amorphous oxide of Ga and Zn in the atomic ratio 1:1, Zn atom (bonded to 4 O; 3.81 Å from the defect) at an O vacancy holding one H (charge +1; as H on metal; the missing O was bonded to 3 Ga; nearest metals Ga at 1.9 Å, Ga at 2.4 Å, Ga at 2.8 Å, Zn at 2.9 Å and Zn at 3.4 Å)
functional: HSE06 on r2SCAN geometries
remark: such values missed their lab check; a learned potential made the glass
⁶⁷Zn quadrupolar coupling constant C_Q: -31.2 MHz

amorphous oxide of Ga and Zn in the atomic ratio 1:2, Zn atom (bonded to 4 O; 3.36 Å from the defect) at an O vacancy (charge +2; the missing O was bonded to 1 Ga and 3 Zn; nearest metals Zn at 2.1 Å, Ga at 2.3 Å, Zn at 2.5 Å, Zn at 2.7 Å and Zn at 2.9 Å)
functional: HSE06 on r2SCAN geometries
remark: such values missed their lab check; a learned potential made the glass; includes a lasting rearrangement of the glass
⁶⁷Zn quadrupolar coupling constant C_Q: -21.9 MHz

amorphous oxide of In and Zn in the atomic ratio 1:5, Zn atom (bonded to 4 O at 1.94 to 2.03 Å) (the highest in coupling of 3 such), defect-free, melt-quenched sample 6
functional: DFT-r2SCAN
remark: such values missed their lab check; a learned potential made the glass
⁶⁷Zn quadrupolar coupling constant C_Q: 26.1 MHz
quadrupolar asymmetry: 0.62

amorphous oxide of In and Zn in the atomic ratio 1:3, Zn atom (bonded to 4 O; 3.37 Å from the defect) at two interstitial H from a split H2 (charge 0; as one H on metal and a hydroxyl; the metals nearest to either H are Zn at 1.6 Å, Zn at 1.7 Å, Zn at 2.5 Å, Zn at 2.5 Å and In at 2.7 Å)
functional: HSE06 on r2SCAN geometries
remark: such values missed their lab check; a learned potential made the glass; includes a lasting rearrangement of the glass
⁶⁷Zn quadrupolar coupling constant C_Q: 18.3 MHz